Computed values

crystal, space group, theory, E_f [eV atom⁻¹]
TiTa3Cr8, P3m1, DFT-r2SCAN, 0.07